First-principles data

1. Co (cobalt metal) in P6₃/mmc, manganese solute on a cobalt site at an edge ⟨a⟩ dislocation on the basal plane, 1/3⟨11-20⟩(0001) slip system, line direction ξ = ⟨1-100⟩, 1 defect per 8.7 Å of line length: RPBE distance between Mn and its closest neighboring atom at the core 2.47 Å, Löwdin Q(Mn), core site 0.26 e, core-centre distance of the minimum-energy site 3.1 Å, Voronoi excess volume of its most favourable core site before segregation 6.3 %
2. Cu (copper) in Fm3̄m, substitutional Mn on the Cu site at the 1/2⟨110⟩ edge dislocation, Burgers vector b = 1/2⟨110⟩, ξ = ⟨112⟩, glide on (111), linear defect density of 1 per 8.7 Å: DFT-PBEsol distance between Mn and its closest neighboring atom at the core 2.47 Å, Löwdin Q(Mn), core site 0.25 e, Hirshfeld magnetic moment of Mn at the dislocation core 3.51 μ_B, core-centre distance of the minimum-energy site 4.3 Å, Voronoi excess volume of its most favourable core site before segregation 5.9 %
3. W (wolfram) in Im3̄m, substitutional Mn on the W site at the 1/2⟨111⟩ edge dislocation, Burgers vector b = 1/2⟨111⟩, ξ = ⟨112⟩, glide on (110), linear defect density of 1 per 7.7 Å: DFT-PBEsol distance between Mn and its closest neighboring atom at the core 2.39 Å, Löwdin Q(Mn), core site 0.31 e, core-centre distance of the minimum-energy site 1.0 Å, Voronoi excess volume of its most favourable core site before segregation -2.8 %